Simulation summary

Crystal	Symmetry	System	Functional	Remark	Result
α-Al2O3	-	H at an interstitial site (H_i), net spin 1 μB at charge 0 and 0 μB at charge -1	DD-r2SCAN	one charge is never the lowest (negative U)	ΔQ in the one-dimensional configuration coordinate diagram (0/-1) 2.63 amu^½ Å; largest atom displacement on changing charge state, 0/-1 0.30 Å
4H-SiC	P6_3mc	Ti substitutional on Si (Ti_Si), on the quasi-cubic site of Si, net spin 0 μB at charge 0 and 1 μB at charge -1	DD-r2SCAN	-	ΔQ in the one-dimensional configuration coordinate diagram (0/-1) 0.85 amu^½ Å; largest atom displacement on changing charge state, 0/-1 0.08 Å
wurtzite GaN	P63mc	B on Ga's site, net spin 1 μB at charge +1 and 0 μB at charge 0	HISS	-	ΔQ in the one-dimensional configuration coordinate diagram (+1/0) 4.10 amu^½ Å; largest atom displacement on changing charge state, +1/0 0.58 Å
m-HfO2	-	Hf self-interstitial (Hf_i), net spin 0 μB at charge +4 and 1 μB at charge +3	HISS	an unsure charge correction	ΔQ in the one-dimensional configuration coordinate diagram (+4/+3) 1.91 amu^½ Å; largest atom displacement on changing charge state, +4/+3 0.09 Å
β-Si3N4	-	N monovacancy (V_N), on the N site with 3 Si neighbours at a mean 1.74 Å, net spin 1 μB at charge -2 and 0 μB at charge -3	DD-r2SCAN	-	ΔQ in the one-dimensional configuration coordinate diagram (-2/-3) 1.62 amu^½ Å; largest atom displacement on changing charge state, -2/-3 0.15 Å
low quartz (SiO2)	-	P–vacancy defect pair (P_Si–V_O), net spin 1 μB at charge 0 and 0 μB at charge -1, in a metastable form at charge -1	r2SCAN	-	ΔQ in the one-dimensional configuration coordinate diagram (0/-1) 2.65 amu^½ Å; largest atom displacement on changing charge state, 0/-1 0.31 Å
Si	-	Rh on a lattice site (Rh_Si), net spin 0 μB at charge +1 and 1 μB at charge 0	HISS	-	ΔQ in the one-dimensional configuration coordinate diagram (+1/0) 2.37 amu^½ Å; largest atom displacement on changing charge state, +1/0 0.15 Å
monoclinic ZrO2	-	Hg substitutional on Zr (Hg_Zr), net spin 1 μB at charge -1 and 0 μB at charge -2	DD-r2SCAN	one charge is never the lowest (negative U)	ΔQ in the one-dimensional configuration coordinate diagram (-1/-2) 2.71 amu^½ Å; largest atom displacement on changing charge state, -1/-2 0.16 Å
InP	-	In monovacancy (V_In), net spin 1 μB at charge 0 and 2 μB at charge -1, in a metastable form at charge 0	DD-r2SCAN	the same atoms are lower as another defect; may be a broken-symmetry spin state; the spin is unsure	ΔQ in the one-dimensional configuration coordinate diagram (0/-1) 4.80 amu^½ Å; largest atom displacement on changing charge state, 0/-1 0.46 Å
wurtzite AlN	P63mc	vacancy of Al, net spin 3 μB at charge 0 and 2 μB at charge -1	r2SCAN	-	ΔQ in the one-dimensional configuration coordinate diagram (0/-1) 0.91 amu^½ Å; largest atom displacement on changing charge state, 0/-1 0.06 Å
F_i point defect near the interface of a-HfO2 on a-InGa3Zn2O8	-	0.1 Å into the amorphous HfO2 from interface 1, bonded to 1 Hf + 1 Zn at charge +1, bonded to 2 Hf + 1 Zn at charge -1	HSE06	one site in one model; this method missed its lab check; includes rebonding	ΔQ = (Σ mi ΔR_i²)^½ between charge states +1 and 0 13.9 amu^½ Å
H_i point defect near the interface of a-HfO2 on a-Al2O3	-	4.5 Å into the amorphous HfO2 from interface 2, bonded to 1 O at charge +1, bonded to 2 Hf at charge -1	HSE06	one site in one model; a metastable level; the H stays a proton, with its electrons on the stack's own atoms; not converged with the cell's size; this method missed its lab check; includes rebonding	ΔQ = (Σ mi ΔR_i²)^½ between charge states 0 and -1 17.0 amu^½ Å
bixbyite In2O3	Ia-3	vacancy–H defect pair (V_O–H_i), net spin 0 μB at charge +3 and 1 μB at charge +2	HISS	one charge is never the lowest (negative U); the pair isn't bound at some charges	ΔQ in the one-dimensional configuration coordinate diagram (+3/+2) 2.67 amu^½ Å; largest atom displacement on changing charge state, +3/+2 0.13 Å
C_i near the SiO2/4H-SiC(11-20) interface	-	0.9 Å into the 4H-SiC from interface 1, bonded to 1 C + 2 Si at charge +2, bonded to 1 C + 3 Si at charge -2	HSE06	one site in one model; one charge is only metastable; a lower state of another sort isn't counted; the defect moves or rebonds away from this site; not converged with the cell's size; this method missed its lab check; includes rebonding	ΔQ = (Σ mi ΔR_i²)^½ between charge states 0 and -2 11.4 amu^½ Å
Ge	-	S on a lattice site (S_Ge), net spin 1 μB at charge +1 and 0 μB at charge 0	DD-r2SCAN	it has rearranged away from the named sites	ΔQ in the one-dimensional configuration coordinate diagram (+1/0) 7.79 amu^½ Å; largest atom displacement on changing charge state, +1/0 1.04 Å
zinc-blende SiGe	F-43m	B on Si's site next to a vacancy of Ge, an ordered alloy, net spin 1 μB at charge 0 and 0 μB at charge -1	DD-r2SCAN	the same atoms are lower as another defect; the spin is unsure	ΔQ in the one-dimensional configuration coordinate diagram (0/-1) 5.33 amu^½ Å; largest atom displacement on changing charge state, 0/-1 0.53 Å
hexagonal La2O3	P-3m1	vacancy of O, on the O site with 6 La neighbours at a mean 2.73 Å, net spin 1 μB at charge +1 and 0 μB at charge 0	HSE06	-	ΔQ in the one-dimensional configuration coordinate diagram (+1/0) 2.12 amu^½ Å; largest atom displacement on changing charge state, +1/0 0.08 Å
monoclinic InGaZnO4	P2/m	Ga self-interstitial (Ga_i), with its cations ordered, net spin 1 μB at charge +2 and 0 μB at charge +1, in a metastable form at charge +1	r2SCAN	one charge is never the lowest (negative U); the same atoms are lower as another defect	ΔQ in the one-dimensional configuration coordinate diagram (+2/+1) 1.53 amu^½ Å; largest atom displacement on changing charge state, +2/+1 0.11 Å
sinoite (Si2N2O)	-	Si monovacancy (V_Si), net spin 1 μB at charge +1 and 0 μB at charge 0	HSE06	-	ΔQ in the one-dimensional configuration coordinate diagram (+1/0) 1.90 amu^½ Å; largest atom displacement on changing charge state, +1/0 0.30 Å
O vacancy close to the Si(001)/Si4O5N2 interface	-	0.6 Å into the amorphous Si4O5N2 from interface 1, at a site bonded to 2 Si	HSE06	one site in one model; one charge is only metastable; this method missed its lab check	ΔQ = (Σ mi ΔR_i²)^½ between charge states +2 and 0 9.7 amu^½ Å
monoclinic HfZrO4	Pc	W substitutional on Hf (W_Hf), net spin 3 μB at charge -1 and 2 μB at charge -2	HSE06	one charge is never the lowest (negative U)	ΔQ in the one-dimensional configuration coordinate diagram (-1/-2) 3.80 amu^½ Å; largest atom displacement on changing charge state, -1/-2 0.26 Å
O vacancy near the interface of HfO2/SiO2 on Si(001)	-	0.1 Å into the amorphous SiO2 from interface 2, the first interface of SiO2 with HfO2, at a site bonded to 2 Hf + 1 Si	HSE06	one site in one model; not converged with the cell's size; this method missed its lab check; includes rebonding	ΔQ = (Σ mi ΔR_i²)^½ between charge states +2 and 0 24.9 amu^½ Å
V_O near the a-Al2O3/a-InGaZn4O7 interface	-	3.0 Å into the amorphous Al2O3 from interface 1, at a site bonded to 3 Al	HSE06	one site in one model; one charge is only metastable; the defect moves or rebonds away from this site; not converged with the cell's size; a lower structure may be missing; this method missed its lab check; includes rebonding	ΔQ = (Σ mi ΔR_i²)^½ between charge states +2 and 0 22.9 amu^½ Å
CuAu-I ordered InGaAs2	P-4m2	Ir substitutional on Ga (Ir_Ga), net spin 0 μB at charge +2 and 1 μB at charge +1	DD-r2SCAN	-	ΔQ in the one-dimensional configuration coordinate diagram (+2/+1) 2.78 amu^½ Å; largest atom displacement on changing charge state, +2/+1 0.11 Å